Simulation summary

[r2SCAN+rVV10] Si8Te7Se (R3m): ρ = 5.08 g/cm3, formation energy with respect to competing phases = 341 meV/atom, atomization energy per atom = 3.45 eV/atom
[r²SCAN] HfZr3 (P-6m2): ρ = 8.10 g/cm3, formation energy with respect to competing phases = 33 meV/atom, atomization energy per atom = 5.86 eV/atom, Fermi-level density of states = 0.72 per eV per atom
[r²SCAN] Hf3Ni4Si4 (hafnium nickel silicide) (No. 71): ρ = 9.63 g/cm3, formation energy with respect to competing phases = -24 meV/atom, atomization energy per atom = 6.00 eV/atom, Fermi-level density of states = 0.22 per eV per atom
[r²SCAN] Y3ZnN (yttrium zinc nitride) (No. 221): ρ = 5.31 g/cm3, formation energy with respect to competing phases = 54 meV/atom, atomization energy per atom = 4.65 eV/atom, Fermi-level density of states = 0.47 per eV per atom
[r2SCAN+rVV10] Nb2CuSi2 (niobium copper silicide) (No. 12): ρ = 7.04 g/cm3, formation energy with respect to competing phases = 56 meV/atom, atomization energy per atom = 6.00 eV/atom, Fermi-level density of states = 0.43 per eV per atom
[r²SCAN] AgScTe2 (silver scandium telluride) (No. 113): ρ = 6.29 g/cm3, formation energy with respect to competing phases = 21 meV/atom, atomization energy per atom = 3.77 eV/atom
[r2SCAN+rVV10] Rb2Sn2O3 (I213): ρ = 4.81 g/cm3, formation energy with respect to competing phases = -54 meV/atom, atomization energy per atom = 4.07 eV/atom
[r²SCAN] HfZr2N4 (hafnium zirconium nitride) (No. 62): ρ = 8.00 g/cm3, formation energy with respect to competing phases = 6 meV/atom, atomization energy per atom = 7.10 eV/atom